Simulation summary

formula	space group	case	functional	result
PtAu	P4/mmm	1 + 1 superlattice	PBE	volumetric mass density 19.50 g cm⁻³; average nearest-neighbor distance 2.852 angstrom; lattice parameter along the a axis 2.852 angstrom; c lattice constant 4.104 angstrom; average nearest-neighbor distance around Pt (CN = 12) 2.869 angstrom; average nearest-neighbor distance around Au (CN = 12) 2.869 angstrom
NiPdGe<sub>2</sub> (nickel palladium germanide)	#31	2 + 2 superlattice	PBE	volumetric mass density 8.469 g cm⁻³; average nearest-neighbor distance 2.430 angstrom; lattice parameter along the a axis 3.572 angstrom; b-axis lattice constant 11.18 angstrom; c lattice constant 6.095 angstrom; average nearest-neighbor distance around Ni (CN = 10) 2.628 angstrom